Calculated properties

At the HSE06 on r2SCAN geometries level, an O atom (bonded to 1 In, 1 Ga and 2 Zn; 2.88 Å from the defect) at an O vacancy holding one H (charge -1; as H on metal; the missing O was bonded to 2 In and 1 Ga; nearest metals In at 1.4 Å, In at 2.1 Å, Ga at 2.7 Å, Ga at 3.2 Å and Zn at 3.2 Å) in low-density amorphous structure of InGaZnO4 at 5.53 grams per cubic centimetre (remark: such values missed their lab check; a learned potential made the glass; it may ionize in a larger cell; metals trap two of the electrons, and in HSE06 such forms are almost never as stable as charge +1) shows a C_Q(¹⁷O) of -2.20 MHz.
At the LAK on r2SCAN geometries level, an O atom (bonded to 3 In and 1 Zn; 2.56 Å from the defect) at an O vacancy holding two H (charge 0; as two H on metals; the missing O was bonded to 1 In, 1 Ga and 1 Zn; nearest metals Zn at 1.9 Å, Ga at 1.9 Å, In at 2.3 Å, Zn at 3.4 Å and Zn at 3.5 Å) in amorphous In-Ga-Zn oxide (In:Ga:Zn = 5:1:6) (remark: such values missed their lab check; a learned potential made the glass) shows a C_Q(¹⁷O) of -2.43 MHz.
At the DFT-r2SCAN level, an O atom (bonded to 3 In at 2.04 to 2.19 Å) in a-In–Ga–Zn–O with cation ratio In:Ga:Zn = 3:1:2 (defect-free, quenched sample 7) (remark: such values missed their lab check; a learned potential made the glass) shows a C_Q(¹⁷O) of 2.53 MHz and an electric-field-gradient (EFG) asymmetry η of 0.56.
At the DFT-r2SCAN level, an O atom (bonded to 1 In, 1 Ga and 1 Zn; 3.17 Å from the defect) at an O vacancy holding two H (charge +2; as one H on metal and a hydroxyl; the missing O was bonded to 3 In and 1 Zn; nearest metals In at 2.0 Å, Zn at 2.1 Å, In at 2.3 Å, In at 2.7 Å and Ga at 3.1 Å) in a-In–Ga–Zn–O with cation ratio In:Ga:Zn = 4:2:3 (remark: such values missed their lab check; a learned potential made the glass) shows a C_Q(¹⁷O) of 5.00 MHz and an electric-field-gradient (EFG) asymmetry η of 0.40.